Calculated properties

Lu2HfO4I2 (No. 139) by r²SCAN+rVV10 => ΔE_f -3.19 eV/atom
LaAlGe (No. 109) by PBE => ΔE_f -0.71 eV/atom
LiPt3B (No. 189) by r2SCAN => ΔE_f -0.44 eV/atom
YSI (No. 59) by HSE06+D3 => ΔE_f -2.06 eV/atom
Si3As2I3 (P312) by HSE06+D3 => ΔE_f -0.21 eV/atom
SrOsSi (No. 129) by PBE => ΔE_f -0.39 eV/atom
orthorhombic PdGe by r2SCAN => ΔE_f -0.42 eV/atom
ThAuSn (No. 186) by r²SCAN+rVV10 => ΔE_f -0.69 eV/atom
ScAu2Ga (Fm-3m) by r2SCAN => ΔE_f -0.63 eV/atom
Cs3LuAs2 (No. 49) by r²SCAN+rVV10 => ΔE_f -0.88 eV/atom
Cs2B9C2N7 (No. 38) by r2SCAN => ΔE_f -1.07 eV/atom
TiPd2 (No. 139) by r2SCAN => ΔE_f -0.65 eV/atom
BaRh2Si2 (No. 139) by PBE => ΔE_f -0.86 eV/atom
LaIrSi (No. 198) by r2SCAN => ΔE_f -1.10 eV/atom
Ni3As2Se2 (No. 164) by r2SCAN => ΔE_f -0.32 eV/atom
Sc4Ni2ZnSn (No. 140) by r2SCAN => ΔE_f -0.51 eV/atom